First-principles data

At the scalar-relativistic LDA level, the Ti–Os pair (neutral atoms, isolated) (lowest electronic state found, spin-unrestricted) (remark: unlike r2SCAN's) shows a net number of unpaired spins at a separation of 0.3 Å of 2 and a net number of unpaired spins at a separation of 0.35 Å of 2. At the r2SCAN with semicore states level, an O atom (bonded to 1 In, 1 Ga and 2 Zn at 2.01 to 2.21 Å) in amorphous In-Ga-Zn oxide (In:Ga:Zn = 1:3:2) (defect-free, quenched sample 4) (remark: such values missed their lab check; a learned potential made the glass) shows a ¹⁷O C_Q of -2.43 MHz. According to HSE06 on r2SCAN geometries, an O atom (bonded to 3 In and 1 Ga; 2.75 Å from the defect) at an O vacancy holding one H (charge -1; as H on metal; the missing O was bonded to 3 In and 1 Ga; nearest metals Ga at 1.3 Å, In at 1.7 Å, In at 2.6 Å, In at 2.6 Å and In at 3.7 Å) in indium gallium oxide (amorphous, 3 In per 1 Ga) (remark: such values missed their lab check; a learned potential made the glass; metals trap two of the electrons, and in HSE06 such forms are almost never as stable as charge +1) has a ¹⁷O C_Q of 3.51 MHz. At the r2SCAN-D4//ωB97X-D3(BJ) level, gaseous RhCp(thf) (name: (cyclopentadienyl)(tetrahydrofuran)rhodium) (remark: not checked against measurements; a ground state's spin is unsure) shows an electron affinity (adiabatic, anion in loosely held pieces) of 0.17 eV and a vertical photodetachment energy of the anion (loosely associated fragments) of 1.05 eV. At the PBE0-D3(BJ)//ωB97X-D3(BJ) level, the dissociative attachment of a free electron to WOBr₂ (gas phase, products WOBr⁻ and Br) (remark: not checked against measurements; a ground state's spin is unsure) shows a thermochemical threshold at 0 K of 2.37 eV. According to DFT-PBEsol, wurtzite ZnO alloyed with Mg at 50% of cation sites, where Mg-containing and Mg-free basal cation planes alternate (stress-free, Zn24Mg24O48 cell, single domain) (remark: the same calculation in r2SCAN+rVV10 missed its lab check) has a d33 of 17.7 pm/V, a d31 of -7.6 pm/V, a d15 of -10.4 pm/V and a d33,f with in-plane substrate clamping, along c of 8.89 pm/V. According to RPBE at r2SCAN's lattice, C on O's site next to a vacancy of O in β-Ga2O3 (C2/m) (charge -2, at a 4-fold site of O and a 3-fold site of O, C1 symmetry, local vibrational mode: the only one, mainly a stretch of Ga-C) (remark: its lab check passed, but had no case like this) has a harmonic wavenumber of 932 1/cm. According to BEEF-vdW on rescaled rev-vdW-DF2 geometries, As substituting for one Al atom at a depth of 4.2 Å in Al/Ni-terminated NiAl(110) (remark: the same calculation in rev-vdW-DF2 missed its lab check on pure metals) has an E_subst for As replacing Al, with μ(As) = E(AsH₃, gas) − (3/2)E(H₂, gas) and μ(Al) = E(solid Al) per atom of 1.04 eV. At the r2SCAN+rVV10 level, a surface Zn atom (bonded to 5 O; 1.2 Å below the adsorbate-free surface's top heavy atom; one of 2 alike) beside reacted H2S (split into SH (on Zn) and H (on O)) on hydroxyl-covered wurtzite-type ZnO(0001) bearing 5.6 bridge-bonded OH groups per square nanometer (coverage 0.92 per nm²) (remark: the slab has an unscreened polarization field; other products may be lower) shows a shortest Zn-O bond distance of 1.99 angstrom and a longest Zn–O bond length of 2.19 angstrom. At the DFT-r2SCAN level, a Zn atom (bonded to 4 O; 3.25 Å from the defect) at an O vacancy holding two H (charge +2; as one H on metal and a hydroxyl; the missing O was bonded to 2 In and 1 Zn; nearest metals In at 2.0 Å, In at 2.1 Å, Zn at 2.3 Å, In at 3.2 Å and Zn at 3.3 Å) in amorphous In-Ga-Zn-O (In:Ga:Zn = 5:1:3) (remark: such values missed their lab check; a learned potential made the glass) shows a zinc-67 quadrupolar coupling C_Q of -17.8 MHz and an asymmetry ηQ of the quadrupole coupling tensor of 0.57. According to rev-vdW-DF2//r2SCAN+rVV10, Co(CO)3(NO) adsorbed on methylated amorphous SiO₂ with 2.8 Si-CH₃/nm² and 1.4 OH/nm² (model of SiOCH) (1.45 nm² cell) (remark: not checked against measurements; one patch of a glass that a learned potential made; the slab may have a lower form) has an adsorption energy of the intact molecule, negative when bound of -0.41 eV. At the scalar-relativistic CCSD(T) level, an isolated pair of neutral Al and Rb atoms (lowest electronic state found, relative to the separate atoms) (remark: not checked against measurements) shows an interaction potential at an internuclear distance of 2 Å of 3.819 eV, an interaction potential at an internuclear distance of 2.2 Å of 2.046 eV, an interaction potential at an internuclear distance of 2.4 Å of 0.994 eV, an interaction potential at an internuclear distance of 2.6 Å of 0.382 eV and an interaction potential at an internuclear distance of 2.8 Å of 0.060 eV. At the DFT-r2SCAN level, an In atom (neighbours O at 2.13, 2.18, 2.19, 2.21 and 2.34 Å; H at 2.01 Å; nearest metal Zn at 3.12 Å; 2.01 Å from the defect) at an O vacancy holding two H (charge 0; as two H on metals; the missing O was bonded to 3 In; nearest metals In at 2.0 Å, In at 2.4 Å, In at 2.5 Å, In at 2.6 Å and In at 3.1 Å) in amorphous In-Ga-Zn-O (In:Ga:Zn = 5:1:6) (remark: such values missed their lab check, which had only other elements; a learned potential made the glass; includes a lasting rearrangement of the glass) shows a ¹¹⁵In quadrupolar coupling constant C_Q of -145 MHz and an asymmetry ηQ of the quadrupole coupling tensor of 0.59. According to ωB97M-V//ωB97X-D3(BJ), gaseous HfF2(NH3) (name: amminedifluorohafnium) (remark: not checked against measurements) has a vertical photodetachment energy of the anion (loosely associated fragments) of 1.28 eV. At the ωB97X-D3(BJ) level, gaseous CuCl(NMe3)⁻ (doublet, anion of: chloro(trimethylamine)copper) (remark: the ion is at best metastable) shows a net atomic charge of copper in the Hirshfeld scheme of -0.30 e, a net atomic charge of chlorine in the Hirshfeld scheme of -0.56 e, a Hirshfeld charge on the trimethylamine ligand of -0.13 e, a Hirshfeld spin population on the Cu atom of 0.80, a Hirshfeld spin population on the Cl atom of 0.04 and a Hirshfeld spin population on the trimethylamine ligand of 0.15. According to G0W0@r2SCAN + r2SCAN relaxation energies, Sr substituting for C in 4H-SiC (P6₃mc, hexagonal) (on the 2a site with 4 Si neighbours at a mean 1.89 Å) (remark: an unsure finite-size correction; the host's gap may be too narrow; not converged with the cell's size; not checked against measurements) has a (4+/3+) defect level above the top of the valence band of 0.59 eV. According to ωB97M-V with measured sublimation enthalpies and rev-vdW-DF2's formation energy of the solid, the reaction Nb(CH3)3Cl2(g) + 6 SiH2I2(g) → NbSi2(s) + 3 SiI4(g) + SiCl2(g) + 9/2 H2(g) + 3 CH4(g) (remark: this method missed its lab check) has a ΔH_298K for the reaction of -3.89 eV. According to PBEsol ΔSCF on r2SCAN+rVV10 geometries, a C atom (in C6H18HfN3; bonded to 3 H and N; one of 6 alike) of the adsorbed product of the step O-H* + Hf(NMe2)4 → O-Hf(NMe2)3* + HNMe2 on MgO(111) after surface hydroxylation, with 13.1 OH/nm² in bridging positions (coverage 1.09 per nm²) (remark: its lab check passed, but had no case like this; the product may have lower forms) has a binding energy Eb of the carbon 1s level with respect to the vacuum level of the surface without adsorbates (calibrated to one measured line) of 288.22 eV. At the DFT-r2SCAN level, a defect pair of a H interstitial and a C interstitial in Si (charge 0, C1 symmetry, local vibrational mode: the 2nd highest of 7, a bend or wag of H across its bond to C) shows a proportion of the vibrational mode's kinetic energy localised on the hydrogen of the defect of 0.91, a proportion of the vibrational mode's kinetic energy localised on the carbon of the defect of 0.08 and an angle of the mode eigenvector to a ⟨110⟩ axis at the defect's hydrogen atom of 13 °. According to DFT (LDA), rutile TiO₂ with 2 Gd_Ti and 1 V_O per 12-f.u. cell (lowest arrangement found, stress-free, space group P1, the ideal rutile cell's axes a ≤ b) (remark: not checked against measurements; the rutile cell is partly reconstructed; the rutile cell can't hold a distortion that may lower it; undoped rutile TiO2 comes out much too soft; includes local shifts around the defects) has an average Ti polar off-centering along a of 0.029 angstrom, a site-averaged Ti polar displacement δb of 0.053 angstrom and an average polar displacement of Ti along c of 0.040 angstrom. At the PBEsol on r2SCAN+rVV10 geometries level, a polar Pca2_1 Hf₀.₅Zr₀.₅O₂(111) slab between the (0001) faces of two ruthenium electrodes shorted together (6 cation planes thick, ordered alloy, hcp Ru strained to fit the film, abrupt single-domain model, polarization counted from cubic fluorite, with 1 O added for each outermost cation at its top interface, polarized toward the top interface) (remark: not checked against measurements) shows a ΔΦBn (top interface, vs. stoichiometric interface) of 0.53 eV. According to r2SCAN+rVV10//rev-vdW-DF2, the surface step Sc(C₂H₅)I₂* + H* → ScI₂* + C₂H₆* on the Al/Sc-terminated (111) face of Al₃Sc (remark: this method puts whole depositions too far uphill) has a reaction energy relative to isolated adsorbed species, without coadsorbate interactions of 0.12 eV. At the DFT-r2SCAN level, sphalerite-structure GaN:(Sr,Ti) with 8.33 at.% Sr and 8.33 at.% Ti relative to all cations (stress-free, one quasi-random Ga40Sr4Ti4N48 cell) (remark: not checked against measurements) shows an energy relative to the wurtzite phase of 16.8 meV per formula unit. According to DFT-HSE06, Cu substituting for B in c-BN (in its lowest form at each charge) (remark: not checked against measurements) has a Fermi level above EV at which the stable charge state changes between -1 and -2, for a hydrostatic volume change of -1.5% of 3.802 eV, a Fermi level above EV at which the stable charge state changes between -1 and -2, for a hydrostatic volume change of +1.5% of 3.745 eV, an ε(-1/-2) − E_VBM at -2% (001) biaxial strain, lowest-energy orientation of 3.795 eV, an ε(-1/-2) − E_VBM at +2% (001) biaxial strain, lowest-energy orientation of 3.660 eV, a (-1/-2) charge transition level above the VBM at -1% strain under uniaxial stress along [110], most favorable defect orientation of 3.773 eV and a (-1/-2) charge transition level above the VBM at +1% strain under uniaxial stress along [110], most favorable defect orientation of 3.748 eV. According to DD-PBE0 on HSE06 geometries, a defect pair of a H interstitial and the Ga vacancy in GaN (charge 0, spin 1, about Cs symmetry, nucleus: Ga with 4 N at 1.89 to 1.98 Å, 4.7 Å from the atom with the most spin) has a ⁶⁹Ga nuclear quadrupole coupling eQV_zz/h of -19.7 MHz and a N↑ − N↓ in the atom's Voronoi cell of 0.002 electrons. According to ωB97X-D3(BJ), gaseous ScCl3(OMe2)⁺ (doublet, cation of: trichloro(dimethyl ether)scandium) has a net atomic charge of scandium in the Hirshfeld scheme of 0.65 e, a least positive Hirshfeld partial charge among the chlorine atoms of -0.15 e, a most positive chlorine Hirshfeld atomic charge of 0.03 e, a Hirshfeld charge on the dimethyl ether ligand of 0.44 e, a Hirshfeld spin population on the Sc atom of 0.01 and a minimum Hirshfeld atomic spin population ρs(Cl) of 0.00. According to BEEF-vdW on rescaled rev-vdW-DF2 geometries, one Mg atom filling a monovacancy 3.1 Å beneath the W(100) surface (remark: the same calculation in rev-vdW-DF2 missed its lab check on pure metals) has a Mg-for-W substitution energy vs. solid magnesium and tungsten of 1.24 eV and a solute segregation energy (zero at the corresponding site 4.6 Å deep, negative where this site is more stable) of -0.45 eV. According to r2SCAN ΔSCF, an O atom (bonded to 1 Al at 1.86 Å and 2 Hf at 2.07 to 2.09 Å; bonded to the added Al; 1.9 Å into the amorphous HfO2 from the electrode's outer plane) at Al on Ti's site (in the electrode's outer plane against the amorphous HfO2) in a stack of a-HfO₂ and a-SiO₂ between two TiN(001) electrodes (+1.7 O/nm²) (remark: atoms' shifts narrowly missed their lab check; one small model of the interface; the shift's zero is unsure by a few tenths of an eV) has an O 1s binding energy shift with respect to the average in defect-free amorphous HfO₂ at 3–5.5 Å from the metal of -0.60 eV. According to DFT-r2SCAN, N on O's site in amorphous In-Ga-Zn oxide (In:Ga:Zn = 1:1:4) (at an O site originally bonded to Zn at 1.97 Å, Zn at 1.97 Å, In at 2.08 Å, In at 2.48 Å) (remark: a learned potential made the glass; not checked against measurements, and a related check on crystals missed; a single hole may be bound too weakly; one site in one model) has a (+/0) defect level below the bottom of the conduction band of 0.41 eV, a (0/-) defect level below the bottom of the conduction band of 0.55 eV, a (+/0) defect level above the top of the valence band of 0.75 eV and a (0/-) defect level above the top of the valence band of 0.62 eV. According to scalar-relativistic r2SCAN, an isolated pair of neutral I and Hf atoms (lowest electronic state found, classical scattering by the repulsive part of the potential, I striking Hf at rest, by laboratory energy) (remark: not checked against measurements) has a cross-section for nuclear stopping at an energy of 171 eV of 486 eV Å², a cross-section for nuclear stopping at an energy of 513 eV of 925 eV Å², a cross-section for nuclear stopping at an energy of 1711 eV of 1730 eV Å² and a cross-section for nuclear stopping at an energy of 5133 eV of 2930 eV Å². At the detailed balance with unit sticking on optB88-vdW//rev-vdW-DF2 level, the CH₃F/TiSi₂(021) adsorption system (C49 phase, Si outermost layer, axes ordered a < c < b) (remark: the same calculation in rev-vdW-DF2 missed its lab check on binding energies) shows a base-10 logarithm of the desorption rate constant in s⁻¹ at 200 °C of 11.9, a base-10 logarithm of the desorption rate constant in s⁻¹ at 300 °C of 12.1 and a base-10 logarithm of the desorption rate constant in s⁻¹ at 400 °C of 12.3. At the DFT-HSE06 level, an Al self-interstitial in α-Al₂O₃ (charge -2, spin 1/2, about C3 symmetry, nucleus: O with 3 Al at 1.75 to 1.80 Å, 2.96 Å from the atom with the most spin, mean of 3 alike) (remark: the state is in doubt) shows an isotropic ¹⁷O hyperfine constant A_iso of -40.9 MHz, a ¹⁷O anisotropic HFCC A_aniso (A∥ = A_iso + 2A_aniso) of -7.06 MHz, a N↑ − N↓ in the atom's Voronoi cell of 0.049 electrons, a net s-electron spin within the atom's projector augmented-wave sphere of 0.005 electrons and an atomic p spin population ρp (PAW sphere) of 0.030 electrons.